| Formula | Symmetry | Case | Functional | Remark | Surface energy [J/m²] |
|---|---|---|---|---|---|
| monoclinic Ni-Cu compound NiCu (001) | C2/m | d_slab = 3.8 Å | PBEsol | - | 2.06 |
| orthorhombic Pd-Cu-Zn compound Pd₃CuZn (001) | Cmcm | d_slab = 4.0 Å | r2SCAN+SOC | doubtful: it includes the strain energy of another functional's geometry | 1.64 |